With r2SCAN+rVV10, we obtain for monoclinic Ag3 Cs1 Se2 (space group C2/m, no. 12) a B_0 of 36 GPa.

Calculations on tetragonal Ba3 N1 Sn1 (space group P4/mmm, no. 123) with DFT-r2SCAN yield a B_0 of 37 GPa.

With r2SCAN+U, we obtain for monoclinic Mo1 O7 P2 (space group C2, no. 5) a B_0 of 128 GPa.

With r2SCAN+U, we obtain for tetragonal Cs2 F5 Mn1 (space group P4/mmm, no. 123) a B_0 of 23 GPa.

Calculations on tetragonal Al6 Hf1 Mo1 (space group P4/mmm, no. 123) with DFT-r2SCAN yield a B_0 of 131 GPa.

With r2SCAN+rVV10, we obtain for InSbS4 (space group I-4) a B_0 of 19 GPa.

With DFT-r2SCAN, we obtain for monoclinic Ho3 Pd7 Si4 (space group C2/m, no. 12) a B_0 of 142 GPa.

Calculations on orthorhombic Ca2 Cr1 O4 (space group Pna2_1, no. 33) with r2SCAN+U yield a B_0 of 97 GPa.

With DFT-r2SCAN, we obtain for orthorhombic Co4 Ho1 Th1 (space group Pmmm, no. 47) a B_0 of 112 GPa.

With DFT-r2SCAN, we obtain for Sc2N (space group Fd-3m) a B_0 of 112 GPa.

Calculations on ε-Cu3Sb (space group Pmmn) with DFT-r2SCAN yield a B_0 of 99 GPa.

Calculations on orthorhombic MnAl6 with DFT-r2SCAN yield a B_0 of 91 GPa.

With r2SCAN+rVV10, we obtain for monoclinic Bi1 Ca1 O3 (space group P2_1/c, no. 14) a B_0 of 128 GPa.

With r2SCAN+rVV10, we obtain for tetragonal Bi1 Cu2 Ra1 Sb1 (space group P4/nmm, no. 129) a B_0 of 61 GPa.

Calculations on monoclinic Ag1 Au1 Se4 (space group P2_1/m, no. 11) with DFT-r2SCAN yield a B_0 of 32 GPa.

Calculations on Fe3CoB4 (space group Pm) with DFT-r2SCAN yield a B_0 of 237 GPa.

With DFT-r2SCAN, we obtain for CaIrO4 (space group P21) a B_0 of 117 GPa.

With DFT-r2SCAN, we obtain for monoclinic Au5 Mg2 (space group C2/c, no. 15) a B_0 of 114 GPa.

Calculations on tetragonal Li2 Nb3 O10 Sr2 (space group I4/mmm, no. 139) with DFT-r2SCAN yield a B_0 of 123 GPa.

Calculations on CuBe2GaSe4 (space group I-42m) with r2SCAN+rVV10 yield a B_0 of 78 GPa.

Calculations on tetragonal Al1 Ru4 Si3 (space group I4/mmm, no. 139) with DFT-r2SCAN yield a B_0 of 269 GPa.

With r2SCAN+rVV10, we obtain for tetragonal Cu2 O5 S2 Sc2 Sr3 (space group I4/mmm, no. 139) a B_0 of 104 GPa.

Calculations on tetragonal Ga2 Rh5 Y3 (space group P4/mbm, no. 127) with DFT-r2SCAN yield a B_0 of 135 GPa.

Calculations on CuIn2Se4 (space group Fd-3m) with r2SCAN+rVV10 yield a B_0 of 70 GPa.